{"compound": "CdSiAsP", "space_group": "I2₁2₁2₁", "method": "HSE06 hybrid DFT", "calculated least direct gap [eV]": 1.83}